crystal & space group & functional & result \\
\hline
orthorhombic yttrium oxycarbonate & Ama2 & hybrid DFT (HSE06) & calculated smallest direct gap 6.17 eV; calculated band-gap energy (incl. SOC) 6.17 eV \\
Sr2FeNbO6 & P21/c & r2SCAN+U & magnetization M 0.00 μ_B/atom \\
orthorhombic MgAg₂Au₃ & Cmmm & DFT (r2SCAN) & average Bader volume of Mg 5.6 Å^3; average Bader volume of Ag 16.5 Å^3; average Bader volume of Au 21.8 Å^3 \\
rhombohedral Ba₂AuP & R3̄m & r2SCAN+rVV10 & m* of holes parallel to the (001) plane 4.1 mₑ; hole effective mass along the c axis 6.8 mₑ \\
CaNi2GeN & Cmcm & DFT (r2SCAN) & number of 3d electrons per nickel atom in filled states 8.7; Ni 3d-band center vs. E_F (occupied states) -2.50 eV; number of 4s electrons per germanium atom in filled states 1.6; Ge 4s-band center vs. E_F (occupied states) -9.57 eV; number of 4p electrons per germanium atom in filled states 3.2; Ge 4p-band center vs. E_F (occupied states) -3.79 eV \\
orthorhombic RbMg₂Cd₂Sb₃ & Pmmm & r2SCAN+rVV10 & electron effective mass m_e* along the a direction 0.14 mₑ; electron effective mass m_e* along the b direction 0.16 mₑ; electron mass parallel to the c-axis 0.26 mₑ \\
monoclinic PbGdF₅ & C2/c & r2SCAN shifted to the HSE06 gap & refractive index at 589 nm in a direction 40° from the a axis 1.73; n (E ∥ b, λ = 589 nm) 1.74; refractive index n for 589 nm light polarised at 43° to the c axis 1.75 \\
trigonal ordered CdSe₀.₅S₀.₅ & P3m1 & r2SCAN+rVV10 & electron mass m* in the basal (ab) plane 0.14 mₑ; electron mass parallel to the c-axis 0.13 mₑ \\